First-principles data

VNi2Ru in P4/mmm
functional: r2SCAN
V/N: 12 Å³/atom

BaHg2Br6 in No. 15
functional: r2SCAN+rVV10
V/N: 34 Å³/atom

ScMgRuPt in No. 216
functional: r2SCAN
mean Bader atomic volume of scandium: 9.6 Å³
mean Bader atomic volume of magnesium: 5.1 Å³
mean Bader atomic volume of ruthenium: 22.6 Å³
mean Bader atomic volume of platinum: 26.3 Å³

ZnCm2(SO4)2(TeO3)2 in No. 2
functional: HSE06
calculated band-gap energy: 5.8 eV